DFT results

SrAgAs (P-6m2, #187)
functional: PET-MAD-S 1.6 (machine-learned potential)
isotropic shear modulus μ (Hill approximation): 30.26 GPa
Young's modulus (Voigt–Reuss–Hill average): 76.08 GPa
c11: 120.3 GPa
c12: 46.61 GPa
c13: 18.29 GPa
c33: 80.89 GPa

Ca2SSe (I-42d)
functional: PET-OMat-S (machine-learned potential)
isotropic shear modulus μ (Hill approximation): 5.01 GPa
Young's modulus (Voigt–Reuss–Hill average): 14.36 GPa
c11: 39.37 GPa
c12: 34.91 GPa
c13: 35.05 GPa
c33: 38.11 GPa

CoAgAl5 (R3m, #160)
functional: EAM (force field)
remark: doubtful: it relaxed to a cell whose proportions differ from the given one's by over 8%
isotropic shear modulus μ (Hill approximation): 34.62 GPa
Young's modulus (Voigt–Reuss–Hill average): 92.63 GPa
c11: 164.2 GPa
c12: 80.81 GPa
c13: 66.28 GPa
c33: 117.9 GPa

TaWCo3Ni3 (Amm2)
functional: PET-OMat-S (machine-learned potential)
isotropic shear modulus μ (Hill approximation): 111.1 GPa
Young's modulus (Voigt–Reuss–Hill average): 288.7 GPa
VRH Poisson's ratio: 0.299
longitudinal sound velocity v_l (polycrystalline): 5.564 km/s
polycrystalline transverse sound velocity: 2.977 km/s
Debye characteristic temperature from elastic data: 433.8 K